First-principles data

compound	space group	theory	wavelength (dip in reflectance) [nm]	reflectance (dip in reflectance) [%]
Sc3PtN	Pnma	DFT (r2SCAN)	580	31
MgZn5	P6/mmm	DFT (r2SCAN)	570	67
ZrPd6Pt	P4/mmm	DFT (r2SCAN)	740	55
ZrTaSe4	C2/m	r²SCAN+rVV10	400	20
BaAu$_3$As	I4mm, no. 107	DFT (r2SCAN)	600	45
BaSrGaSi	Amm2, no. 38	DFT (r2SCAN)	460	38
ScHfPtCu	F-43m, no. 216	DFT (r2SCAN)	410	26
Au5Zn4In	P4/mmm	DFT (r2SCAN)	550	76
La2Pt2Te	P4/mbm	r²SCAN+rVV10	490	43
Ga3Sn	Cmcm	DFT (r2SCAN)	570	84
CaZrBi	I4/mmm	r²SCAN+rVV10	580	32
CaLaSi$_3$	Cmcm, no. 63	DFT (r2SCAN)	480	37